Compound  System  Method  Remark  Result
OH-covered wurtzite CoO(0001) (5.7 bridging OH/nm²) as a model for the native oxide on Co  bis(ethylcyclopentadienyl)ruthenium adsorbed on a full inhibitor layer of aniline (bound by aniline + OH* → C6H6N* + H2O; 3.6 per nm²), less one molecule per cell,, 1.40 nm² cell  rev-vdW-DF2//r2SCAN+rVV10  not checked against measurements; includes a rearrangement of the surface; the reference layer relaxed to a lower form; this method nearly closes the oxide's gap  molecular adsorption energy (negative if bound) -1.00 eV
wurtzite Al0.67Sc0.33N with B on 12.5% of the cation sites  stress-free, one quasi-random Al26Sc16B6N48 cell, uniform polarization reversal through the layered hexagonal structure  r2SCAN+rVV10  -  spontaneous polarization (half the charge switched along c) 100.0 μC/cm²; mean travel of the anions relative to the cations 0.918 Å; effective charge of an anion over its travel -3.02 e